compound  symmetry  method  ⟨U_p⟩ (ACBN0, most electronegative anion) [eV]
A-site-ordered perovskite LaCu3Cr4O12  -  PBEsol with ACBN0's U's  5.8
Cu2CdSnSe2S2  C2, no. 5  PBEsol with ACBN0's U's  0.80